DFT results

r2SCAN+rVV10 run on monoclinic Au2SnTe (P21/m), recoil-free γ-ray resonance absorption by gold-197 finished: Mössbauer quadrupole splitting of gold = 2.26 mm/s, electric field gradient (EFG) V_zz at gold nuclei = 19.9 ×10²¹ V/m², asymmetry parameter of the electric field gradient at Au = 0.66